{"compound": "Pb3GeSn2", "space_group": "Imm2", "method": "r²SCAN", "a-axis lattice constant [Å]": 4.686, "unit-cell edge length b [Å]": 14.02, "cell parameter along the c axis [Å]": 6.636, "ρ_calc [g/cm3]": 7.099, "average nearest-neighbor distance ⟨dNN⟩ [Å]": 2.809, "shortest Sn–X distance (X in the first shell) [Å]": 2.913}
{"compound": "Nb3S4Se2", "system": "sheet", "method": "GGA-PBE", "average nearest-neighbor distance ⟨dNN⟩ [Å]": 2.508, "thickness t measured between outermost atomic centres [Å]": 3.295, "a-axis lattice constant [Å]": 5.863, "mean distance d_avg of the 6 nearest atoms from the Nb site [Å]": 2.526}
{"compound": "Ti3Ta5C4", "space_group": "P3m1", "system": "(0001) in-plane biaxial strain of -1%", "method": "GGA-PBE", "density of states within about 0.4 eV of the Fermi energy [states/eV per atom]": 0.632, "strain energy Es [meV per atom]": 4.276, "average of the two in-plane principal stresses (tension taken as positive) [GPa]": -4.831}
{"compound": "Ga3P2As", "space_group": "P3m1", "system": "on the lattice of In3P2As", "method": "HSE06+D3(BJ)", "calculated electronic band gap [eV]": 0.34}